TlNdTe2 in No. 166, (10-110)-oriented surface, terminated by Te over TlNd, from the bulk band edges
functional: r2SCAN+rVV10
remark: 4f levels left out
ionization energy: 4.27 eV

AlVO4 in No. 12, (010)-oriented surface, terminated by AlVO4 over AlVO4, from the bulk band edges
functional: r²SCAN
ionization energy: 7.58 eV

Ba3InSe4Cl in I4/mcm, (110) surface, ending in half a plane of Ba2Cl2 over 2 Se, from the bulk band edges
functional: HSE06
ionization energy: 5.72 eV

Cd2GeSiP4 in No. 82, (001)-oriented surface, terminated by half a plane of P over CdGe, from the bulk band edges
functional: r²SCAN
ionization energy: 5.62 eV

Cu(BF4)2 in No. 12, (110)-oriented surface, terminated by F over F and B, from the bulk band edges
functional: r2SCAN+rVV10
ionization energy: 8.88 eV

AgInW2O8 in P2/c, (010) surface, ending in 4 O over AgIn, from the bulk band edges
functional: HSE06
ionization energy: 7.10 eV

Ba3Cu2O5 in No. 71, (001)-oriented surface, terminated by BaO over CuO, from the bulk band edges
functional: r²SCAN
ionization energy: 2.28 eV

CaCoN3 in No. 12, (001)-oriented surface, terminated by N over N, from the bulk band edges
functional: HSE06
ionization energy: 4.81 eV